| compound | case | theory | remark | O 1s core-level binding energy (CLBE, from the surface's pre-adsorption vacuum level, aligned to one measured peak) [eV] | O 1s relative binding energy (substrate line set to zero) [eV] |
|---|---|---|---|---|---|
| hydroxylated α-cristobalite SiO2(101) (single silanols, 4.9 OH/nm²) | surface O atom (bonded to Si, and to V of the adsorbate; 0.3 Å below the adsorbate-free surface's top heavy atom) beside the adsorbed product of the step O-V(NMe2)3* + H2O → O-V(NMe2)2(OH)* + HNMe2 (earlier: V(NMe2)4 binds at O-H and loses NMe2 as HNMe2), surface coverage 0.61 nm⁻² | HSE06 ΔSCF on r2SCAN+rVV10 geometries | its lab check passed, but had no case like this; the product may have lower forms | 536.66 | -1.29 |
| ZrO2(-111) (monoclinic, clean surface) | surface O atom (bonded to 2 Zr, and to Zn of the adsorbate; 0.1 Å above the adsorbate-free surface's top heavy atom; one of 2 alike) beside the adsorbed product of the step ZnEt* → Zn* + Et* (earlier: ZnEt2 dissociates at its bond to Et), surface coverage 0.75 nm⁻² | PBEsol ΔSCF on r2SCAN+rVV10 geometries | its lab check passed, but had no case like this; the product may have lower forms | 535.21 | -0.13 |
| bare β-Ga2O3 (010) surface | surface O atom (bonded to 3 Ga; 0.1 Å above the adsorbate-free surface's top heavy atom) beside reacted TaCl5 (split into Cl4Ta (on Ga and O) and Cl (on Ga)), surface coverage 0.73 nm⁻² | HSE06 ΔSCF on r2SCAN+rVV10 geometries | its lab check passed, but had no case like this; the surface is metastable, as it has a lower form; other products may be lower | 536.36 | 0.07 |